Computed values

HSE06 gives the titanium–silicon complex (Ti$_{\mathrm{Hf}}$–Si$_{\mathrm{Hf}}$) in polar orthorhombic HfO$_{2}$ in #29 (ground-state structure at each charge state q) (remark: the supercell may bias an open shell's anisotropy; not checked against measurements) a defect level E(0/-1) − E$_{v}$, hydrostatic strain with ΔV/V₀ = -1.5% of 3.906 eV, a defect level E(0/-1) − E$_{v}$, hydrostatic strain with ΔV/V₀ = +1.5% of 3.885 eV, an ε(0/-1) − E$_{VBM}$ at -2% biaxial (001) strain of 3.842 eV, an ε(0/-1) − E$_{VBM}$ at +2% biaxial (001) strain of 3.947 eV, a CTL (0/-1) referenced to the valence band edge at -1% strain, uniaxial loading along [100] of 3.853 eV and a CTL (0/-1) referenced to the valence band edge at +1% strain, uniaxial loading along [100] of 3.932 eV.
HSE06 predicts that nitrogen at an interstitial site in zinc-blende GaAs in #216 (ground-state structure at each charge state q) has a defect level E(0/-1) − E$_{v}$, hydrostatic strain with ΔV/V₀ = -1.5% of 0.920 eV, a defect level E(0/-1) − E$_{v}$, hydrostatic strain with ΔV/V₀ = +1.5% of 0.927 eV, a charge transition level ε(0/-1) relative to the VBM at -2% biaxial strain in the (001) plane, most favorable defect orientation of 0.835 eV, a charge transition level ε(0/-1) relative to the VBM at +2% biaxial strain in the (001) plane, most favorable defect orientation of 0.797 eV, a thermodynamic transition level (0/-1) relative to the valence band maximum, uniaxial stress along [110] giving -1% strain, energetically preferred orientation of 0.887 eV and a thermodynamic transition level (0/-1) relative to the valence band maximum, uniaxial stress along [110] giving +1% strain, energetically preferred orientation of 0.881 eV.